DFT results

At the r²SCAN level, NdPt₄In (space group F4̄3m) shows a reflectance at a wavelength of 450 nm of 59 %, a reflectance at a wavelength of 550 nm of 60 %, a reflectance at a wavelength of 633 nm of 56 % and a reflectance at a wavelength of 650 nm of 55 %.
At the r²SCAN level, VCoRhZn (space group P4mm) shows a reflectance at a wavelength of 450 nm of 59 %, a reflectance at a wavelength of 550 nm of 56 %, a reflectance at a wavelength of 633 nm of 57 % and a reflectance at a wavelength of 650 nm of 57 %.
According to r²SCAN, BaZnIn4 (space group Cmcm) has a reflectance at a wavelength of 450 nm of 68 %, a reflectance at a wavelength of 550 nm of 70 %, a reflectance at a wavelength of 633 nm of 73 % and a reflectance at a wavelength of 650 nm of 73 %.
According to r²SCAN, RuIrGaGe (space group F-43m) has a reflectance at a wavelength of 450 nm of 50 %, a reflectance at a wavelength of 550 nm of 46 %, a reflectance at a wavelength of 633 nm of 47 % and a reflectance at a wavelength of 650 nm of 48 %.
At the r²SCAN level, LaIrAs (space group P6₃/mmc) shows a reflectance at a wavelength of 450 nm of 44 %, a reflectance at a wavelength of 550 nm of 41 %, a reflectance at a wavelength of 633 nm of 42 % and a reflectance at a wavelength of 650 nm of 44 %.
At the r²SCAN level, Y₄TeSeS₂ (space group P2/m) shows a reflectance at a wavelength of 450 nm of 28 %, a reflectance at a wavelength of 550 nm of 50 %, a reflectance at a wavelength of 633 nm of 56 % and a reflectance at a wavelength of 650 nm of 57 %.
At the r²SCAN+rVV10 level, Sn₃SeS₂ (space group Immm) shows a reflectance at a wavelength of 450 nm of 63 %, a reflectance at a wavelength of 550 nm of 58 %, a reflectance at a wavelength of 633 nm of 56 % and a reflectance at a wavelength of 650 nm of 56 %.
At the r²SCAN level, Mg₆PtIn₃ (space group Pnnm) shows a reflectance at a wavelength of 450 nm of 76 %, a reflectance at a wavelength of 550 nm of 76 %, a reflectance at a wavelength of 633 nm of 79 % and a reflectance at a wavelength of 650 nm of 80 %.